Calculated properties

Compound  Symmetry  Case  Functional  Remark  Result
IrCo₃Si₄  R3  -2% equibiaxial strain in (0001)  MACE-MPA-0 (machine-learned potential)  -  energy difference ΔE with respect to the unstrained lattice 12.70 meV/atom; average in-plane stress (tensile positive) -9.162 GPa
MoSSe  P-6m2  under uniaxial strain of -2.4% in the [1-100] direction  PBE+D3(BJ)  -  energy difference ΔE with respect to the unstrained lattice 7.047 meV/atom; uniaxial stress σ (positive in tension) -5.035 GPa
hexagonal BN  -  (0001) in-plane biaxial strain of +2%, no out-of-plane cell relaxation  rVV10  -  energy difference ΔE with respect to the unstrained lattice 22.46 meV/atom; average in-plane stress (tensile positive) 18.79 GPa
In₂GaAlAs₄  Pmm2  -2.4% equibiaxial strain in (100)  PBEsol  -  energy difference ΔE with respect to the unstrained lattice 12.04 meV/atom; average in-plane stress (tensile positive) -3.093 GPa
Sc2AsPO8  I-4m2  +3% uniaxial strain along [100], other dimensions held  SevenNet-0+D3(BJ) (machine-learned potential)  -  energy difference ΔE with respect to the unstrained lattice 7.062 meV/atom; uniaxial stress σ (positive in tension) 6.331 GPa
ZrPdNi2Si4  Pm  +4.5% biaxial strain in the (001) plane  PET-OMat-S (machine-learned potential)  -  energy difference ΔE with respect to the unstrained lattice 21.83 meV/atom; average in-plane stress (tensile positive) 3.387 GPa
Na₂PO₈Cl  P3  under uniaxial strain of +1.5% in the [0001] direction  RPBE  doubtful: it relaxed to a cell whose proportions differ from the given one's by over 8%  energy difference ΔE with respect to the unstrained lattice 0.283 meV/atom; uniaxial stress σ (positive in tension) 0.291 GPa
BaSrTiPbO₆  Pmm2  +0.8% equibiaxial strain in (001)  r2SCAN  -  energy difference ΔE with respect to the unstrained lattice 1.525 meV/atom; average in-plane stress (tensile positive) 2.154 GPa